Computed values

Task: estimate the HSE06 at r2SCAN's lattice result for the (Sb_Si–F_i) defect complex in zincblende Si0.5Ge0.5 [F-43m, No. 216] (an ordered alloy, charge 0, Cs symmetry, local vibrational mode: the 3rd highest of 5 found about its light atoms, in a phonon gap) (remark: its lab check passed, but had no case like this; the defect has a further local mode, which wasn't calculated).
Answer: harmonic wavenumber for a supercell of 64 lattice sites with single-k-point sampling 280 1/cm

Task: estimate the PBEsol result for the band of the bend of OH bonded to Si (mixed with the Si-O stretch of OH bonded to Si; 2 modes per cell) at the reacting site after the step O-H* + O-HfI3* → (O)2HfI2* + HI (earlier: HfI4 binds at O-H and loses I as HI) on amorphous SiO2 with 4.1 OH per nm² (1.5 nm² cell) (remark: such values missed their lab check in r2SCAN+rVV10; one small patch, and a learned potential made the glass; the product may have lower forms; less sure, as it couples to atoms that were held).
Answer: intensity-weighted average harmonic wavenumber 857 1/cm

Task: estimate the r2SCAN result for the (Si_Ga–Zn_Ga) defect complex in GaN (charge 0, C1 symmetry, local vibrational mode: the highest of 8, mainly a stretch of N-Si).
Answer: harmonic vibrational wavenumber 829 1/cm, harmonic LVM frequency ω with ³⁰Si instead of ²⁸Si as the defect Si atom 822 1/cm and harmonic LVM frequency for ¹⁵N instead of ¹⁴N at one nitrogen located 1.74 Å from the defect silicon 810 1/cm

Q: What does PBEsol give for the band of the symmetric C-H stretch of CH2 bonded to C and Zn (mixed with the C-H stretch of CH3 bonded to C; one mode per cell) at the reacting site after the step ZnEt2 → ZnEt* + Et* on Ru(0001), with a quarter layer of O in hcp hollows (2×2) (1.0 nm² supercell) (remark: such values missed their lab check in r2SCAN+rVV10; the product may have lower forms)?
A: The ω_harm is 2949 1/cm.

Q: What does RPBE at r2SCAN's lattice give for the (Sc_Zr–Si_Zr) defect complex in monoclinic ZrO2 [P21/c, No. 14] (charge -1, C1 symmetry, local vibrational mode: the 2nd highest of 3) (remark: its lab check passed, but had no case like this)?
A: The harmonic vibrational wavenumber is 845 1/cm.

Q: What does r2SCAN+rVV10 give for the band of the antisymmetric stretch of H bonded to Mo and Si (mixed with the symmetric stretch of H bonded to Mo and Si; 2 modes per cell) at the reacting site after the step SiH2Cl2 → SiH2Cl* + Cl* on bare Mo(110) (1.1 nm² cell) (remark: such values missed their lab check in r2SCAN+rVV10; the product may have lower forms)?
A: The intensity-weighted average harmonic wavenumber is 968 1/cm and the harmonic frequency of the deuterated isotopologue (D replacing H) is 696 1/cm.

Q: What does r2SCAN+rVV10 give for the band of the Si-H stretch of SiH bonded to Cl and two Rh (one mode per cell) at the reacting site before the step SiH2Cl* → SiH2* + Cl* (earlier: SiH2Cl2 dissociates at its bond to Cl) on clean Rh(111) surface (1.0 nm² supercell) (remark: such values missed their lab check in r2SCAN+rVV10)?
A: The ω_harm is 2195 1/cm, the ν_anh (Morse estimate) is 2113 1/cm and the harmonic frequency of the deuterated isotopologue (D replacing H) is 1580 1/cm.

Task: estimate the rev-vdW-DF2 result for the band of the bend of OH bonded to three Hf (the higher in wavenumber of 2 such; one mode per cell) at the reacting site after the step N-H* + HfCl4 → N-HfCl3* + HCl on aminated monoclinic HfO2(001) bearing 3.8 μ-NH2 and 3.8 μ-OH per nm² (1.1 nm² supercell) (remark: such values missed their lab check in r2SCAN+rVV10; the product may have lower forms).
Answer: ω_harm 985 1/cm